First-principles data

compound & system & theory & remark & vertical defect level above the valence band edge of amorphous Si$_{3}$N$_{4}$, charge state +2 to +1 [eV] & reorganization energy in the final charge state, q = +2 → +1 [eV] & mass-weighted displacement ΔQ between charge states +2 and +1 [amu^½ Å] \\
\hline
an O vacancy near the interface of SiO2 on Si3N4 (model 2) & 2.2 Å into the amorphous SiO2 from interface 1, at a site bonded to 2 Si & DFT-HSE06 & one site in one model; a metastable level; this method missed its lab check & 2.70 & 2.29 & 3.9 \\